{"compound": "PbCaHfZrO6", "space_group": "F-43m", "method": "MACE-MPA-0 (machine-learned potential)", "remark": "without LO-TO splitting", "highest-frequency Γ mode without LO–TO splitting [cm-1]": 832}